Computed values

Within DD-PBE0 on HSE06 geometries, a substitutional Nb atom in diamond (C) (charge -1, spin 1, about Td symmetry, nucleus: C with 3 C at 1.49 Å and 1 Nb at 1.90 Å, 1.9 Å from the atom with the most spin, mean of 4 alike) is found to have an isotropic HFCC for ¹³C of -11.1 MHz, a ¹³C anisotropic hyperfine parameter b (A∥ = a + 2b) of 0.31 MHz and a spin density integrated over the atom's Voronoi cell of 0.050 electrons.
Cl on C's site next to P on C's site in 4H-SiC (space group P63mc) (4H polytype, charge -1, spin 1/2, on the hexagonal site of C and the quasi-cubic site of C, about C1 symmetry, nucleus: C with 4 Si at 1.86 to 1.89 Å, 4.42 Å from the atom with the most spin) was studied in r2SCAN on HSE06 geometries (remark: probably depends on the cell's size; in a test radical the isotropic part was over 25% off the all-electron value), where its isotropic HFCC for ¹³C equals 23.3 MHz and its ¹³C anisotropic hyperfine parameter b (A∥ = a + 2b) equals 0.81 MHz.